First-principles data

Task: estimate the DFT-r2SCAN result for non-crystalline Hf0.67Si0.25Sr0.08Ox (remark: a learned potential made the glass).
Answer: static k value 13.9

Task: estimate the DFT-r2SCAN result for Se0.52Ge0.4S0.08 glass (remark: a learned potential made the glass).
Answer: static k value 13.0

Q: What does DFT-r2SCAN give for Nb0.77Al0.23O2.27 glass (remark: a learned potential made the glass)?
A: The static k value is 16.6.

Q: What does DFT-r2SCAN give for Si0.6B0.2P0.2O2 glass (remark: a learned potential made the glass)?
A: The static k value is 3.90.

Task: estimate the DFT-r2SCAN result for Ba0.5Ta0.5O1.75 glass (remark: a learned potential made the glass).
Answer: static k value 13.9

Task: estimate the DFT-r2SCAN result for Ti0.65Al0.35O1.82 glass (remark: a learned potential made the glass).
Answer: static k value 19.9

Q: What does DFT-r2SCAN give for amorphous Sb17Se74Te9 (remark: a learned potential made the glass)?
A: The static k value is 18.5.

Task: estimate the DFT-r2SCAN result for Se0.64Ge0.36 glass (remark: a learned potential made the glass).
Answer: static k value 9.20

Q: What does DFT-r2SCAN give for Al0.77Hf0.23O1.61 glass (remark: a learned potential made the glass)?
A: The static k value is 11.8.

Q: What does DFT-r2SCAN give for amorphous Zn33Ga30In23Al14 oxide (remark: a learned potential made the glass)?
A: The static k value is 11.5.

Q: What does DFT-r2SCAN give for Ta0.63Si0.24La0.13O2.25 glass (remark: a learned potential made the glass)?
A: The static k value is 14.8.

Task: estimate the DFT-r2SCAN result for non-crystalline In0.49Sn0.35Si0.16Ox (remark: a learned potential made the glass).
Answer: static k value 12.6

Task: estimate the DFT-r2SCAN result for Ge0.45S0.35Sb0.2 glass (remark: a learned potential made the glass).
Answer: static k value 22.1

Q: What does DFT-r2SCAN give for silicon barium oxynitride glass (Si0.73Ba0.27O1.216N0.343) (remark: a learned potential made the glass)?
A: The static k value is 9.06.

Q: What does DFT-r2SCAN give for Ta0.65Al0.27Hf0.08O2.19 glass (remark: a learned potential made the glass)?
A: The static k value is 15.0.

Q: What does DFT-r2SCAN give for Al0.53Si0.35Mg0.12O1.61 glass (remark: a learned potential made the glass)?
A: The static k value is 7.15.

Q: What does DFT-r2SCAN give for Al0.79La0.16Ti0.05O1.53 glass (remark: a learned potential made the glass)?
A: The static k value is 12.7.

Task: estimate the DFT-r2SCAN result for Si0.66Ba0.34O1.66 glass (remark: a learned potential made the glass).
Answer: static k value 8.33

Q: What does DFT-r2SCAN give for amorphous Sn68Zn32 oxide (remark: a learned potential made the glass)?
A: The static k value is 13.6.

Q: What does DFT-r2SCAN give for silicon-boron-nitrogen-hydrogen glass (34 at.% Si, 7 at.% B, 9 at.% N and 50 at.% H, 1.886 g/cc) (remark: a learned potential made the glass)?
A: The static k value is 7.84.

Task: estimate the DFT-r2SCAN result for Si0.5B0.44Al0.06O1.75 glass (remark: a learned potential made the glass).
Answer: static k value 3.72

Task: estimate the DFT-r2SCAN result for Ga0.89Sn0.11O1.55 glass (remark: a learned potential made the glass).
Answer: static k value 11.7

Q: What does DFT-r2SCAN give for Si0.58B0.23P0.19O1.98 glass (remark: a learned potential made the glass)?
A: The static k value is 3.87.

Q: What does DFT-r2SCAN give for yttrium aluminum hafnium oxynitride glass (Y0.38Al0.34Hf0.28O0.753N0.591) (remark: a learned potential made the glass)?
A: The static k value is 18.1.